Simulation summary

Compound & Space group & Theory & N(E_F) [per eV per atom] \\
\hline
YGe2 & Cmmm & DFT-r2SCAN & 0.39 \\